When the Cl-S pair (Cl on Mo's site and S on Mo's site) in Mo in Im-3m (108-site supercell) is calculated with r2SCAN (remark: the two sharing one site, which wasn't tried, may be lower), the Cl–S separation in the most stable configuration found is 2.84 Å.